When the gas-phase ligand exchange TaF5 + SiH2Cl2 → TaHF4 + SiHCl2F is calculated with ωB97X-D3(BJ), the Ta-H distance (new bond in the first product) is 1.75 Å, the Ta-H Mayer bond order (new bond in the first product) is 0.98, the Hirshfeld charge on the Ta in the first product is 0.94 e, the Si-F distance (new bond in the second product) is 1.59 Å, the Si-F Mayer bond order (new bond in the second product) is 1.15 and the Hirshfeld charge on the Si in the second product is 0.43 e. We ran ωB97X-D3(BJ) on gaseous TaH2⁺ (triplet, cation of: tantalum dihydride) and found that its Ta-H distance (center to ligand) is 1.731 Å and its H-Ta-H angle is 108 degrees.